Simulation summary

Task: estimate the HSE06 result for the (100) facet of TaNb6Mo2 (C2/m) (film 4.9 angstroms in thickness).
Answer: workfunction 3.48 eV

Q: What does HSE06 give for the (001) facet of Hf2Ta2C3 (C2/m) (film 10.6 angstroms in thickness)?
A: The workfunction is 3.90 eV.

Q: What does PBEsol give for a (0001)-cut slab of Pt2AuSn4 (approximately 9 Å thick, indexed in the ordered unit cell, with Ge on the outermost Sn sites)?
A: The workfunction is 4.55 eV.

Q: What does HLE17 give for the (110) surface of CoPt2Cu (P4/mmm) (5.7 Å film)?
A: The workfunction is 5.54 eV.

Task: estimate the HSE06 result for the (110) facet of PtCu (Pmc21) (film 7.9 angstroms in thickness).
Answer: workfunction 4.94 eV

Task: estimate the TM result for the (110) facet of AgAl8 (I4/mmm) (film 12.1 angstroms in thickness).
Answer: workfunction 4.44 eV

Task: estimate the r2SCAN+SOC result for the (10-11) surface of Pt2Ag3 (R-3m) (4.8 Å film).
Answer: workfunction 4.91 eV

Q: What does HSE06 give for a (11-20)-cut slab of Sc2AsSe (parent-cubic {110} orientation, with a thickness of about 10 Å)?
A: The workfunction is 3.23 eV.

Q: What does LDA give for the (11-20) facet of AuAg4In (P3m1) (film 8.9 angstroms in thickness)?
A: The workfunction is 4.38 eV.

Q: What does r2SCAN give for a neutral vacant hafnium site (next to 4 S and 2 Se) in a sheet of Hf5S8Se2 (30-atom supercell) (remark: doubtful: the cell, or its vacuum, may be too small for this result)?
A: The workfunction is 6.75 eV.

Task: estimate the SOGGA result for a substitutional niobium impurity at the platinum site (site 2 of 2) in a sheet of HfPt3Se8 (substitution level 1/9).
Answer: workfunction 4.73 eV

Q: What does HSE06 give for the (100) surface of AgCu9 (Cmmm) (5.5 Å film) (remark: doubtful: the k-mesh, or the interpolation on it, may be too coarse)?
A: The workfunction is 4.32 eV.